Calculated properties

With r2SCAN+D3(BJ)-ATM, we obtain for the neutral Va_{P} defect (next to 2 Ga and 2 In) in In3GaP2As2 (P-4m2) (32-atom supercell, elemental reference states) a formation energy of 2.9 eV.
With DFT (PBEsol), we obtain for the neutral Ga_{Ca} defect in CaPtGa (P-6m2) (36-atom supercell, elemental reference states) a formation energy of 1.3 eV.
With DFT (PBEsol), we obtain for the neutral Va_{Ti} defect in TiMnO4 (P2/c) (24-atom supercell, elemental reference states) (remark: not the ground state) a formation energy of 11.4 eV.
With r2SCAN meta-GGA, we obtain for the neutral Va_{Al} defect (6-fold site) in aluminium sulphide (C2/m) (Al-rich environment, 60 atoms per supercell) a formation energy of 6.4 eV.
With r2SCAN+D3(BJ), we obtain for the neutral Ca_{Pd} defect in CaPd2In7 (I4/mmm) (30-atom supercell, elemental reference states) a formation energy of 2.4 eV.
With HSE06 hybrid DFT, we obtain for the neutral Se_{Hg} defect (next to 4 Te) in Hg2ZnSeTe2 (P3m1) (24-atom supercell, elemental reference states) (remark: doubtful: it includes the strain energy of another functional's geometry) a formation energy of 2.2 eV.
Calculations on a neutral N interstitial in Ca3Pd2 (P4/mbm) (30-atom cell, Pd-rich) with DFT (PBEsol) yield a formation energy of -1.3 eV.
With r2SCAN meta-GGA, we obtain for the neutral Va_{Ag} defect in Ca2YAgSe4 (P2/m) (32-atom supercell, elemental reference states) a formation energy of 0.9 eV.
With r2SCAN+rVV10, we obtain for the neutral Ti_{Mo} defect in ZrTiMoCu (F-43m) (32-atom supercell, elemental reference states) a formation energy of 0.6 eV.
Calculations on the neutral Va_{Na} defect in NaAu3ZrTe4 (P-43m) (36-atom supercell, elemental reference states) with r2SCAN meta-GGA (remark: doubtful) yield a formation energy of 1.6 eV.
Calculations on the neutral Va_{I} defect in Ca2CdI6 (P-31m) (27-atom supercell, elemental reference states) with r2SCAN+D3(BJ) yield a formation energy of 3.6 eV.
With rVV10, we obtain for the neutral H_{i} defect in PtZn3 (Pm-3m) (Pt-rich environment, 32 atoms per supercell) (remark: doubtful: it includes the strain energy of another functional's geometry) a formation energy of 1.0 eV.
Calculations on a neutral Al vacancy (site 1 of 4) in ScAlN2 (Pm) (32-atom cell, from the pure elements) with r2SCAN+rVV10 (remark: doubtful: it includes the strain energy of another functional's geometry) yield a formation energy of 9.1 eV.
Calculations on the neutral Se_{i} defect in Pb3Cd3S5Se (P1) (24-atom supercell, elemental reference states) with DFT-LDA (remark: doubtful: it includes the strain energy of another functional's geometry) yield a formation energy of 0.8 eV.
Calculations on the neutral Ag_{Ca} defect in Ca2AgGa3Al4 (P-4m2) (30-atom supercell, elemental reference states) with r2SCAN meta-GGA yield a formation energy of 2.6 eV.
With DFT (PBEsol), we obtain for a neutral In-on-Al antisite (site 2 of 2) in Sc3In3Al2N8 (P3m1) (32-atom cell, from the pure elements) a formation energy of 3.1 eV.
Calculations on the neutral Va_{Ru} defect in YRuZn2 (I4/mmm) (32-atom supercell, elemental reference states) with HSE06 hybrid DFT (remark: doubtful: it includes the strain energy of another functional's geometry) yield a formation energy of 1.4 eV.
Calculations on a neutral As-on-Nb antisite (site 2 of 2) in Nb4AlC2As (P-6m2) (32-atom cell, from the pure elements) with DFT-LDA (remark: doubtful: it includes the strain energy of another functional's geometry) yield a formation energy of 4.0 eV.
Calculations on the neutral Cu_{Mg} defect (next to 1 Cu, 12 Mg and 1 Y) in Mg11YCu (C2/m) (52-atom supercell, elemental reference states) with MS-PBEl (remark: doubtful: it includes the strain energy of another functional's geometry) yield a formation energy of 0.3 eV.
Calculations on a neutral Fr vacancy (4-fold site) in Fr4IrO4 (C2/m) (36-atom cell, from the pure elements) with r2SCAN+D3(BJ) (remark: not the ground state; doubtful) yield a formation energy of 1.5 eV.
Calculations on the neutral K_{i} defect in KRuTeO6 (P312) (27-atom supercell, elemental reference states) with SevenNet-0 (machine-learned potential) (remark: not the ground state) yield a formation energy of -2.7 eV.
Calculations on the neutral Mg_{In} defect (site 2 of 2) in MgIn2SnO6 (R3) (40-atom supercell, elemental reference states) with MACE-MPA-0 (machine-learned potential) yield a formation energy of -1.4 eV.
Calculations on the neutral Va_{Pb} defect (site 2 of 3) in Pb5Sn2S7 (P-1) (28-atom supercell, elemental reference states) with SevenNet-l3i5 (machine-learned potential) yield a formation energy of 0.9 eV.
With MS0, we obtain for a neutral V vacancy in V2Ru3 (I4/mmm) (25-atom cell, V-rich) (remark: doubtful: it includes the strain energy of another functional's geometry) a formation energy of 2.5 eV.
Calculations on a neutral Mg-on-Pd antisite (next to 2 Mg, 8 Pd and 2 W) in MgWPd6 (P4/mmm) (32-atom cell, from the pure elements) with r2SCAN meta-GGA yield a formation energy of 0.4 eV.
Calculations on the neutral Co_{Al} defect (next to 8 Ru) in Ru7CoAl8 (Cmmm) (32-atom supercell, elemental reference states) with HSE06 hybrid DFT (remark: doubtful: it includes the strain energy of another functional's geometry) yield a formation energy of 0.9 eV.
With r2SCAN+D3(BJ), we obtain for the neutral Va_{S} defect (site 3 of 10) in Hf2ZrSn2S10 (Cm) (30-atom supercell, elemental reference states) a formation energy of 2.9 eV.
With DFT (PBEsol), we obtain for the neutral Va_{Pt} defect (site 3 of 4) in Mg2Pt9Ga (P4/mmm) (24-atom supercell, elemental reference states) a formation energy of 2.1 eV.
With DFT (PBEsol), we obtain for the neutral Zr_{Ru} defect in ZrNbRu2 (Fm-3m) (32-atom supercell, elemental reference states) a formation energy of 0.4 eV.
With DFT-LDA, we obtain for the neutral In_{i} defect in In5GaAl2As8 (Pm) (32-atom supercell, elemental reference states) (remark: doubtful: it includes the strain energy of another functional's geometry) a formation energy of 1.6 eV.
Calculations on the neutral Zr_{Nb} defect in Zr2Ti2NbN5 (R3m) (40-atom supercell, elemental reference states) with r2SCAN meta-GGA (remark: doubtful: the cells may differ in a second way, such as a distortion that only some of them made, so their differences needn't come from the stated change) yield a formation energy of -1.6 eV.
With HSE06 hybrid DFT, we obtain for the neutral Va_{Sn} defect (4-fold site) in Ba2ScPd4Sn3 (P-4m2) (30-atom supercell, elemental reference states) (remark: doubtful: it includes the strain energy of another functional's geometry) a formation energy of 3.0 eV.